Calculated properties

Q: What does SevenNet-l3i5 (machine-learned potential) give for Al2 Ni1 Ti1 in P3m1?
A: The bulk modulus B_0 is 114 GPa.

Q: What does PBEsol give for sodium arsenide in P63/mmc?
A: The bulk modulus B_0 is 24 GPa.
When Na3As (P63/mmc) is measured, the bulk modulus is 24.5 GPa (α).